First-principles data

Compound	Symmetry	System	Functional	Remark	Result	experimental value
ThCr2Si2-type LaCo$_{2}$P$_{2}$	-	-	r2SCAN+SOC	-	magnetization M 0.26 μB/atom	saturation moment per atom 0.16 μB
Y$_{2}$NiAuC	P4/mmm, No. 123	-	r²SCAN	-	300 K lattice-scattering resistivity in the basal plane 33.55 uOhm cm; ρ$_{c}$ (phonon-limited, 300 K) 14.41 uOhm cm; λ 0.427; electron mean free path at 300 K 5.325 nm	-
ScAgTe$_{2}$	R3m, No. 160	-	HSE06+D3	-	calculated VBM–CBM gap 0.94 eV	-
Lu$_{3}$CuO$_{6}$	P$\bar{1}$, No. 2	+2% uniaxial strain along [100]	MACE-MPA-0 (machine-learned potential)	-	E$_{strained}$ − E$_{unstrained}$ 2.405 meV/atom; uniaxial stress (tension positive) 3.058 GPa	-
Mg3CdTe2S2	Cmm2	-	LDA	-	mean high-frequency relative permittivity 5.655; polarization-averaged long-wavelength refractive index 2.378	-
Ti3Co	P63/mmc	on the lattice of Ti3Ga	PET-OMat-S (machine-learned potential)	without LO-TO splitting	highest Γ-point phonon frequency 288 cm⁻¹	-
AlBAsSb	Pmm2	-	BEEF-vdW	-	formation enthalpy 0.18 eV per atom	-
CdBe$_{3}$Te$_{4}$	Pmm2, No. 25	-	evGW0@r2SCAN	-	calculated VBM–CBM gap 2.80 eV	-